DFT results

Crystal & Space group & Case & Functional & Remark & Result \\
\hline
ZrO2 & Pca21 & Se on O's site, on the 4a site with 3 Zr + 1 O neighbours at a mean 2.23 Å & HSE & this charge state isn't settled & nearest-neighbor Se-O distance (charge state +4) 1.77 Å; off-center displacement of Se (charge state +4) 1.31 Å; nearest-neighbor Se-O distance (charge state +2) 1.84 Å; off-center displacement of Se (charge state +2) 0.18 Å; nearest-neighbor Se-Zr distance (charge state 0) 2.44 Å; off-center displacement of Se (charge state 0) 0.50 Å \\
TiAl & P4/mmm & S trapped at a vacancy of Ti, S next to 4 Ti and 8 Al & r²SCAN & not checked against measurements; run without spin, though r2SCAN would give the crystal moments & E$_{b}$ of interstitial S to the vacancy (no ZPE, E$_{b}$ > 0 for attraction) 2.20 eV; ZPE-corrected binding energy of interstitial sulfur to the vacancy (positive for attraction) 2.24 eV \\
gas-phase dissociation SnCl3(NEtMe)⁺ → SnCl3 + NEtMe⁺ (rearranged) & - & - & ωB97M-V//ωB97X-D3(BJ) & not checked against measurements; the ion is at best metastable & dissociation energy (T = 0 K) -0.51 eV \\
rhombohedral LaAlO$_{3}$ & R$\bar{3}$c, #167 & F–H defect pair ($\mathrm{F_{O}}$–$\mathrm{H_{i}}$), most stable configuration of each charge state & DD-r²SCAN & rough, as the host's stress is far from linear; the pair may not be bound; not checked against measurements & minimum eigenvalue of the elastic dipole tensor P(q = +2), electron chemical potential at the VBM (positive for a defect that expands the host) 2.4 eV; middle principal elastic dipole moment at charge +2, Fermi level at VBM (sign convention: positive expands the crystal) 3.8 eV; P$_{1}$ in the +2 charge state for E$_{F}$ = E$_{v}$ (elastic dipole principal values ordered P$_{1}$ ≥ P$_{2}$ ≥ P$_{3}$, positive for dilatation of the crystal) 13.4 eV \\
unsaturated bond on a Ga atom bonded to three As atoms, close to the interface of HfO$_{2}$ on GaAs(110) & - & 1.0 Å into the GaAs from interface 2, the lower (110) face of GaAs against HfO2, total charge +1, reaction: Ga-H + H on an anion → bare Ga + H2 & HSE & one path at one site in one model; not checked against measurements & transition-state energy relative to an isolated neutral dangling bond, gas-phase H$_{2}$ and a hole at the valence-band maximum of GaAs -0.41 eV; final-state energy E$_{FS}$ measured from the separated neutral dangling bond, gas-phase H$_{2}$ and hole at the top of the GaAs valence band -0.91 eV \\
bare Ir(111) & - & C atom (bonded to 3 H and C) of intact adsorbed EtSH, coverage 0.98 per nm² & PBEsol ΔSCF on r²SCAN+rVV10 geometries & not checked against measurements & core-level C 1s binding-energy shift (relative to C bonded to 3 H and C in gaseous EtSH, after adding the adsorbate-free surface's work function) -0.86 eV \\
methylated a-SiO$_{2}$ (SiOCH model) with 2.8 Si-CH$_{3}$ and 1.4 OH per nm² & - & reaction O-H* + Si(nPr)(OMe)3 → O-Si(nPr)(OMe)2* + MeOH (Si(nPr)(OMe)3 = trimethoxy(propyl)silane), 1.45 nm² supercell, gas pressure 10 Pa & transition-state theory on HSE06-D3(BJ)//r²SCAN+rVV10 & r2SCAN+rVV10 missed its lab check on sticking probabilities; one patch of a glass that a learned potential made; the saddle covers only part of the step; the slab may have a lower form & log10 of the site-normalised net rate (s⁻¹) at 150 °C, parallel reactions not considered -7.6; log10 of the site-normalised net rate (s⁻¹) at 250 °C, parallel reactions not considered -7.1; log10 of the site-normalised net rate (s⁻¹) at 350 °C, parallel reactions not considered -6.8; log10 of the site-normalised net rate (s⁻¹) at 450 °C, parallel reactions not considered -6.5 \\
gas-phase abstraction Ru(C2H5)Cp(CO)2 + OH → Ru(C2H4)Cp(CO)2 + H2O & - & - & r²SCAN-D4//ωB97X-D3(BJ) & the same calculation in ωB97M-V missed its lab check on activation energies & enthalpy of activation at 298 K (doublet pathway, from separated reactants) -31.7 kJ/mol \\
c-BN & - & C-for-N substitution, most stable configuration of each charge state & DD-r²SCAN & not checked against measurements & P$_{min}$ (q = 0), lowest principal value of the elastic dipole tensor P$_{ij}$ (P > 0 for expansion) 3.6 eV; second-largest principal component of the elastic dipole tensor for charge state 0 (positive if the defect expands the lattice) 6.9 eV; P$_{1}$ in the 0 charge state (elastic dipole principal values ordered P$_{1}$ ≥ P$_{2}$ ≥ P$_{3}$, positive for dilatation of the crystal) 6.9 eV \\
clean (001) surface of germanium with 2×1 periodicity & - & reaction BH3(g) → BH2* + H* (dissociative adsorption; BH2 goes to the Ge atom and H to the Ga atom) at the two atoms of one dimer (bare Ge and bare Ga), periodic surface cell, 2.56 nm² & HSE06-D3(BJ)//r²SCAN+rVV10 & r2SCAN+rVV10 missed its lab check on barriers & ΔE‡ (from the adsorbed state) 0.74 eV; TS energy vs. separated reactants -0.75 eV; reverse barrier 0.13 eV \\
gas-phase dissociation Al(iPr)Cl⁺ → Al(iPr) + Cl⁺ & - & - & ωB97M-V//ωB97X-D3(BJ) & not checked against measurements & dissociation energy (T = 0 K) 9.93 eV \\
hydrolysis of the Si–C bond in Si(OH)F$_{2}$-CH$_{2}$SiH$_{3}$ (a cluster model of SiC or SiCO) by water in aqueous solution & - & extra explicit H2O: 3, medium: pure water, mechanism: associative & r²SCAN-D4/SMD//B3LYP-D4 & this method missed its lab check; in ωB97M-V/SMD it lies below a neighboring minimum, so is no barrier from that side & relative Gibbs energy of TS1 (Si-O formation, 25 °C, separated reactants taken as zero) 32.3 kJ/mol \\